Computed values

Hf$_{0.5}$Zr$_{0.5}$O$_2$:Sc (Pca2₁, 6.25% cation-site substitution, 1.56% of O sites vacant for charge balance) (one Hf$_{15}$Zr$_{15}$Sc$_2$O$_{63}$ quasi-random supercell as a single-domain (001) film, equibiaxial strain of -1%, Voigt axes set with 1 on the long axis and 3 on the polarization vector counted from the fluorite structure) was studied in DFT (PBEsol) (remark: not checked against measurements), where its C11 equals 399 GPa, its C22 equals 384 GPa, its C33 equals 393 GPa, its C23 equals 138 GPa, its C13 equals 128 GPa and its C12 equals 172 GPa.
Within B3LYP-D4/C-PCM, the first transition state in the aqueous cleavage of the Si-N bond of Si(OH)3-NHSiH3 (a cluster model of silicon nitride) by NH2OH (by its O) (3 further explicit waters, etchant at 1 mol/L, associative path; at this point: Si-O forms) is found to have a distance between the central Si and the leaving N of 1.901 angstrom, a magnitude of the imaginary wavenumber of 156 cm⁻¹, a r(Si–O, forming) of 2.355 angstrom and an angle between the incoming and leaving groups at the reaction center of 174 degrees.
Within r2SCAN+rVV10, a C atom (bonded to O and Ru, and to Cu of the surface; one of 2 alike) of intact adsorbed tricarbonyl(1,3-cyclohexadiene)ruthenium on uncovered (111) face of copper (surface concentration Γ = 1.14 nm⁻²) (remark: at best metastable, as a reacted form is lower) is found to have an internuclear distance of the carbon-oxygen bond of 1.17 angstrom, an internuclear distance of the carbon-ruthenium bond of 2.15 angstrom, a carbon–copper bond distance to the surface of 1.94 angstrom and a Δz above the uppermost heavy atom of the adsorbate-free surface of 1.9 angstrom.
Within PBEsol on HSE06 geometries, a substitutional iron impurity at the hafnium site ($\mathrm{Fe_{Hf}}$) in baddeleyite-type HfO$_2$ (charge -1, spin 5/2, about C1 symmetry, nucleus: Fe with 6 O at 1.96 to 2.30 Å, part of the defect and with the most spin) is found to have a net unpaired spin inside the atomic Voronoi polyhedron of 4.055 electrons.
Within r2SCAN+rVV10, SbI$_3$ adsorbed on α-cristobalite SiO$_2$(101) with 4.9 × 10¹⁴ single silanols per cm² (0.61 intact molecules per nm²) (remark: this method missed its lab check) is found to have an adsorption energy E$_{ads}$ (negative = exothermic) of -0.79 eV.
Ta-site Si in amorphous TaC (arithmetic mean over sites) was studied in RPBE on r2SCAN geometries (remark: not checked against measurements; a learned potential made the glass; some hops differ from the host atom's; only 2 sites gave a value; sites were chosen for an easy hop of the host's atom), where its E$_b$(solute–V_Ta), neighbouring pair, positive for attraction equals 0.43 eV and its ΔQ relative to Ta self-diffusion (ΔE$_m$ − E$_b$, vacancy mechanism, E$_b$ > 0 for attraction) equals -1.49 eV.
Within rev-vdW-DF2, adsorbed CH$_3$CHC(O)CHCHCHCH on Ir(111) is found to have a shortest C-Ir distance (adsorbate C, surface Ir) of 2.01 angstrom, a shortest O-Ir distance (adsorbate O, surface Ir) of 2.09 angstrom, a longest C–C bond in the adsorbed species of 1.51 angstrom and a C–O bond distance in the adsorbate of 1.31 angstrom.
polar orthorhombic (Pca21) Hf0.5Zr0.5O2 with Lu on 6.25% of the cation sites and compensating vacancies on 1.56% of the O sites (stress-free, one quasi-random Hf15Zr15Lu2O63 cell, uniform polarization reversal through the tetragonal structure) was studied in r2SCAN+rVV10 (remark: not checked against measurements), where its ferroelectric switching energy barrier equals 45.6 meV per formula unit, its energy of the switched state relative to the initial state, with the dopant sites unchanged equals 10.8 meV per formula unit and its P$_{sp}$ (half the switching charge along c) equals 49.3 μC cm⁻².
Within HSE06 on r2SCAN+rVV10 geometries, Y,Ga-codoped polar orthorhombic (Pca2_1) Hf$_{0.5}$Zr$_{0.5}$O$_2$ with Y on 3.12% and Ga on 3.12% of the cation sites and compensating vacancies on 1.56% of the O sites (unstressed, one Hf$_{15}$Zr$_{15}$YGaO$_{63}$ SQS, +P to −P along the lowest unconstrained path located, 32 f.u. switched) (remark: not checked against measurements) is found to have a ferroelectric switching energy barrier of 31.9 meV per formula unit.
Within HISS, O-site N in amorphous In-Zn mixed oxide ([In]:[Zn] = 1:2) (O site, originally CN = 4 with r(O–Zn) = 1.88, 1.92, 1.94, 2.12 Å) (remark: a learned potential made the glass; not checked against measurements, and a related check on crystals missed; one site in one model) is found to have a trap depth E$_c$ − E$_t$ (+/-) of 0.86 eV and a trap level E$_t$ − E$_v$ (+/-) of 2.03 eV.
Within DFT (r2SCAN), an O atom (bonded to 1 Ga and 2 Zn; to 1 In, 1 Ga and 2 Zn without the defect; 3.09 Å from the defect) at interstitial H (charge -1; as a hydroxyl; nearest metals Zn at 2.4 Å, Zn at 2.5 Å, Zn at 2.6 Å, In at 3.1 Å and Ga at 3.3 Å) in low-density amorphous InGaZnO$_4$ (5.24 g/cm³) (remark: not checked against measurements; a learned potential made the glass; metals trap two of the electrons, and in HSE06 such forms are almost never as stable as charge +1; includes a lasting rearrangement of the glass; without the cell's charged background, about 0.2 eV higher per unit of positive charge; with the core hole its sign may differ) is found to have an O 1s binding energy shift in the initial-state approximation, relative to the O mean in the pristine film of -0.56 eV and an O 1s binding energy shift without final-state effects, relative to the same atom in the absence of the defect of -0.70 eV.
Within LC-ωPBE-D3(BJ)/SMD//B3LYP-D4, the wet-etch step in which HCl in water breaks the Ge-O bond of the GeO$_2$ cluster model Ge(OGeH$_3$)(OH)$_2$-OGeH$_3$ (3 additional explicit water molecules, 1 M preassociated etchant, associative pathway) (remark: this method missed its lab check) is found to have a maximum Gibbs energy rise from the reactants or any minimum to a later transition state at 25 °C of 24.8 kJ/mol and a per-bond log10 TST rate (rate in s⁻¹) for 1 M preassociated etchant at T = 25 °C of 8.5.
Within B2GP-PLYP-D3(BJ)//ωB97X-D3(BJ), the gas-phase dissociative electron attachment e⁻ + B(tBu)Cl2 → BCl2 + tBu⁻ (remark: not checked against measurements) is found to have a 0 K thermochemical limit for the reaction of 4.21 eV.
The ligand transfer F* + Hhfac → hfac* + HF, which hands hfac to a top Hf atom (originally bonded to 6 F) on HfF$_4$($\bar{1}$11) (lateral cell area of 1.78 nm²) was studied in r2SCAN+rVV10, where its q$_{Bader}$(Hf, reacting atom) at the TS equals 2.90 e, its q$_{Bader}$(F, reacting atom) at the TS equals -0.73 e and its q$_{Bader}$(H, reacting atom) at the TS equals 0.69 e.
hydrogen interstitial close to the amorphous HfO$_2$/amorphous In$_3$GaZn$_2$O$_8$ interface (distance to interface 2 = 2.9 Å, in a-HfO$_2$, CN(O) = 1 at q = +1, CN(Hf) = 2 and CN(Zn) = 1 at q = -1) was studied in DFT (r2SCAN) (remark: one site in one model; one charge is only metastable; its depth differs with its charge; the same calculation in HSE06 missed its lab check), where its E$_t$ − E$_v$ (+1/-1), a-In$_3$GaZn$_2$O$_8$ equals 2.56 eV.
180° domain wall on (100) in ferroelectric orthorhombic Pca2_1 ZrO$_2$ with La substituted for Zr at the wall (with the tetragonal pattern reversed and the polar layers in register, charge -1, defect at (0, 0, 0) of the non-polar parent's cell, one defect per 51 Å² of wall, wall moving with oxygen crossing the cation plane) was studied in r2SCAN on r2SCAN+rVV10 geometries (remark: not checked against measurements), where its activation energy for motion of an equal area of pristine domain wall equals 0.071 eV.